{"compound": "O6PtSr4", "space_group": "R-3c", "method": "r2SCAN", "hole effective mass in the ab plane [m_0]": 3.6, "c-axis hole mass m_h,c [m_0]": 2.6}
{"compound": "O8Pa2PuSr", "space_group": "I-4m2", "method": "r2SCAN", "hole effective mass in the ab plane [m_0]": 1.7, "c-axis hole mass m_h,c [m_0]": 26}
{"compound": "Cs3KO8Re2", "space_group": "C2/m", "method": "r2SCAN", "b-axis hole effective mass [m_0]": 5.6}
{"compound": "C10H8N2O7P2Sn3", "space_group": "P-1", "method": "r2SCAN+rVV10", "hole mass along the a-axis [m_0]": 0.57}
{"compound": "BiCuPdSe3", "space_group": "P2_12_12_1", "method": "r2SCAN", "c-axis hole mass m_h,c [m_0]": 0.94, "b-axis hole effective mass [m_0]": 1.0, "hole mass along the a-axis [m_0]": 1.0}
{"compound": "CaIrO6Rh", "space_group": "P-31c", "method": "r2SCAN", "hole effective mass in the ab plane [m_0]": 4.6, "c-axis hole mass m_h,c [m_0]": 14}
{"compound": "Ba3P14", "space_group": "P21/c", "method": "r2SCAN", "hole effective mass m_h* at 10° from the (100) normal [m_0]": 1.4, "hole band mass in a direction inclined at 10° to [001] [m_0]": 2.4, "b-axis hole effective mass [m_0]": 4.3}
{"compound": "JBW-type silica", "method": "r2SCAN", "hole mass along the a-axis [m_0]": 1.0, "c-axis hole mass m_h,c [m_0]": 2.0}
{"compound": "GdHgRbSe3", "space_group": "Cmcm", "method": "r2SCAN+rVV10", "hole mass along the a-axis [m_0]": 0.34, "c-axis hole mass m_h,c [m_0]": 1.8, "b-axis hole effective mass [m_0]": 2.8}
{"compound": "CsLaMgTe3", "space_group": "Cmcm", "method": "r2SCAN+rVV10", "hole mass along the a-axis [m_0]": 0.39, "b-axis hole effective mass [m_0]": 2.4, "c-axis hole mass m_h,c [m_0]": 14}
{"compound": "CuHfInSe3", "space_group": "P2_1/m", "method": "r2SCAN", "b-axis hole effective mass [m_0]": 0.79, "hole effective mass at 20° from the normal to the ab plane [m_0]": 1.4, "hole effective mass m_h* at 20° from [100] [m_0]": 5.5}
{"compound": "Al2MnO8W", "space_group": "Cmmm", "method": "r2SCAN+U", "hole mass along the a-axis [m_0]": 1.4, "b-axis hole effective mass [m_0]": 2.0, "c-axis hole mass m_h,c [m_0]": 2.7}
{"compound": "B4Ga3O12Sn", "space_group": "R32", "method": "r2SCAN", "hole effective mass in the ab plane [m_0]": 3.8, "c-axis hole mass m_h,c [m_0]": 0.95}
{"compound": "BrCl4RbV", "space_group": "C2/m", "method": "r2SCAN+U+rVV10", "hole band mass in a direction inclined at 2° to [001] [m_0]": 9.5, "b-axis hole effective mass [m_0]": 11}
{"compound": "SeTeZn2", "space_group": "P-4m2", "method": "r2SCAN+rVV10", "hole effective mass in the ab plane [m_0]": 0.43, "c-axis hole mass m_h,c [m_0]": 0.62}
{"compound": "F6In2Ti", "space_group": "P-3m1", "method": "r2SCAN+U", "hole effective mass in the ab plane [m_0]": 3.4, "c-axis hole mass m_h,c [m_0]": 4.2}
{"compound": "Ag3F8Ta", "space_group": "C2/c", "method": "r2SCAN", "hole band mass in a direction inclined at 3° to [001] [m_0]": 9.0, "hole effective mass m_h* at 3° from the (100) normal [m_0]": 9.1, "b-axis hole effective mass [m_0]": 16}
{"compound": "CaO8P2Sn", "space_group": "C2/m", "method": "r2SCAN", "b-axis hole effective mass [m_0]": 1.6, "hole mass 16° off [10−1] [m_0]": 1.7, "hole mass 10° off [101] [m_0]": 19}
{"compound": "Cs2Ge3In6Te14", "space_group": "P-3m1", "method": "r2SCAN+rVV10", "hole effective mass in the ab plane [m_0]": 0.80, "c-axis hole mass m_h,c [m_0]": 2.5}
{"compound": "As2Rb2S6Sn", "space_group": "P-3", "method": "r2SCAN+rVV10", "hole effective mass in the ab plane [m_0]": 1.7, "c-axis hole mass m_h,c [m_0]": 40}
{"compound": "At4TeTl2", "space_group": "I4/mmm", "method": "r2SCAN+rVV10", "hole effective mass in the ab plane [m_0]": 2.2, "c-axis hole mass m_h,c [m_0]": 1.1}
{"compound": "CuOSY", "space_group": "Pmmn", "method": "r2SCAN", "b-axis hole effective mass [m_0]": 0.47, "hole mass along the a-axis [m_0]": 6.3}
{"compound": "AgI3O9Pd", "space_group": "P-1", "method": "r2SCAN", "hole mass 14° off [1−1−1] [m_0]": 6.8, "hole mass 20° off [1−11] [m_0]": 12, "hole mass 15° off [110] [m_0]": 35}
{"compound": "NaO2Rb5Se", "space_group": "P4/mmm", "method": "r2SCAN+rVV10", "hole effective mass in the ab plane [m_0]": 2.5}
{"compound": "Cs2KCl3", "space_group": "P-3m1", "method": "r2SCAN+rVV10", "hole effective mass in the ab plane [m_0]": 8.0, "c-axis hole mass m_h,c [m_0]": 5.2}
{"compound": "CoNa3O3", "space_group": "P-1", "method": "r2SCAN+U", "effective mass of holes in the [1−11] direction [m_0]": 3.4}
{"compound": "SrBr2·H2O", "space_group": "Pnma", "method": "r2SCAN", "hole mass along the a-axis [m_0]": 1.0, "b-axis hole effective mass [m_0]": 2.4, "c-axis hole mass m_h,c [m_0]": 5.2}
{"compound": "Cs2Ag2TiS4", "space_group": "P42/mcm", "method": "r2SCAN+rVV10", "hole effective mass in the ab plane [m_0]": 0.51, "c-axis hole mass m_h,c [m_0]": 2.9}
{"compound": "Ba4N5Pu", "space_group": "I4", "method": "r2SCAN", "hole effective mass in the ab plane [m_0]": 0.88, "c-axis hole mass m_h,c [m_0]": 1.9}
{"compound": "La2O7SbTl", "space_group": "Imma", "method": "r2SCAN", "hole mass along the a-axis [m_0]": 0.74, "b-axis hole effective mass [m_0]": 1.3, "c-axis hole mass m_h,c [m_0]": 3.3}
{"compound": "Cl6ISb", "space_group": "P-1", "method": "r2SCAN+rVV10", "hole mass 10° off [111] [m_0]": 3.9, "hole effective mass m_h* at 9° from [100] [m_0]": 14, "hole mass 16° off [11−1] [m_0]": 26}
{"compound": "BaGe3Se4", "space_group": "Pm", "method": "r2SCAN+rVV10", "hole effective mass m_h* at 2° from the (100) normal [m_0]": 0.97, "b-axis hole effective mass [m_0]": 0.98, "hole band mass in a direction inclined at 2° to [001] [m_0]": 1.5}